Simulation summary

We ran r2SCAN+rVV10 on K7P3 in P63/mmc and found that its D_calc is 1.92 g/cm³, its energy above the convex hull of competing phases is 20 meV per atom and its energy of cohesion is 2.11 eV per atom.

When TiAgF6 in No. 5 is calculated with r2SCAN+U, the D_calc is 3.17 g/cm³ and the energy above the convex hull of competing phases is 95 meV per atom.